Simulation summary

[r2SCAN+rVV10 on rev-vdW-DF2 geometries] unpassivated (110) face of rutile-structured GeO2, ordered monolayer of the alcohol C18H38O (R-OH → RO* + H*, R = octadecyl, H* on a surface anion), molecules packed at 4.2 per nm², 3 to a cell (remark: this kind of calculation missed its lab check; sensitive to the slab's thickness; such changes were mostly too negative; protons moved, so the layer isn't quite the equation's product): coating-induced vacuum level shift without band bending = -2.29 eV
[RPBE] tetragonal titanium trialuminide (TiAl3) (I4/mmm), D0₂₂-type, tensile strain along [100] with all other stress components relaxed: true axial stress σ_t under 1% tensile strain = 1.49 GPa, true axial stress σ_t under 2.5% tensile strain = 3.68 GPa, true axial stress σ_t under 5% tensile strain = 7.25 GPa, true axial stress σ_t under 7.5% tensile strain = 10.6 GPa, true axial stress σ_t under 10% tensile strain = 13.6 GPa, true axial stress σ_t under 12.5% tensile strain = 15.9 GPa
[PBEsol ΔSCF on r2SCAN+rVV10 geometries] bare β-Ga2O3(010), Si atom (in SiH2; bonded to 2 H, and to 2 O of the surface) of reacted SiH2I2 (split into SiH2 (on O) and 2 × I (on Ga)), coverage 0.73 per nm² (remark: not checked against measurements; the surface is metastable, as it has a lower form; other products may be lower): Si 2p3/2 core-electron binding energy shift (ΔCEBE) from Si attached to 2 H and 2 I in an isolated SiH2I2 molecule = -0.17 eV
[DD-r2SCAN] 2H-aluminium nitride, Va_N-Ca_Al complex, lowest formation energy configuration for each q (remark: not checked against measurements): defect relaxation volume in charge state +2 at E_F = E_VBM = 12.9 Å3, charge-state +2 relaxation volume, Fermi level pinned to the conduction band edge = 26.9 Å3, slope of defect formation energy vs. (001) biaxial tensile strain, charge state +2, Fermi level at VBM = -143 meV/%, dE_f/dε for uniaxial stress ∥ [100] (ε > 0 in tension, q = +2, E_F = E_VBM, min. over orientations) = -53 meV/%, max. dE_f/dε over orientations (uniaxial stress ∥ [100], tensile ε > 0, q = +2, E_F = E_VBM) = -50 meV/%